Simulation summary

| compound | symmetry | system | method | remark | RMS atomic displacement from lattice sites [Å] | largest principal strain against the equal-volume perfect lattice in any cell, good to 2 points [%] |
|---|---|---|---|---|---|---|
| Al₃Sc (scandium trialuminide) | Pm3̄m | randomly distributed Re_Al substitutional defects, concentration 16% on the aluminum sublattice, 12.0 per 100 sites overall | DFT (PBEsol) | - | 0.11 | 1.0 |
| Rh (elemental rhodium) | Fm3̄m | randomly distributed Sb_Rh substitutional defects, concentration of 12.0 per 100 host sites | DFT (PBEsol) | - | 0.10 | 0.4 |
| RuAl (ruthenium monoaluminide) | Pm3̄m | chemical (antisite) disorder, long-range order parameter S = 0.00 (S = 1 fully ordered, S = 0 fully random), ferromagnetic starting moments | DFT (PBEsol) | a cell changed shape, which a film might not allow; it may no longer have this structure; relaxed without spin | 0.41 | 10.6 |
| CoSi₂ (cobalt disilicide) | Fm3̄m | randomly distributed Sn_Si substitutional defects, concentration 18% on the silicon sublattice, 12.1 per 100 sites overall | DFT (PBEsol) | - | 0.17 | 0.7 |
| CuAl2 | I4/mcm | randomly placed Ni atoms on Cu sites, 6.2 per 100 lattice sites, or 19% of the Cu sites | DFT (PBEsol) | - | 0.04 | 0.6 |
| TiSi2 | Fddd | randomly placed Sn atoms on Si sites, 6.2 per 100 lattice sites, or 9% of the Si sites | DFT (PBEsol) | - | 0.09 | 0.3 |
| Al (aluminium) | Fm3̄m | randomly distributed F_Al substitutional defects, concentration of 2.9 per 100 host sites | DFT (PBEsol) | many defects may have changed form on relaxing | 0.27 | 0.7 |
| NiSi (nickel monosilicide) | Pnma | randomly distributed Zr_Si substitutional defects, concentration 6% on the silicon sublattice, 3.1 per 100 sites overall | DFT (PBEsol) | many defects may have changed form on relaxing | 0.20 | 2.0 |
| Mo (molybdenum) | Im3̄m | randomly distributed Ru_Mo substitutional defects, concentration of 6.0 per 100 host sites | DFT (PBEsol) | - | 0.03 | 0.1 |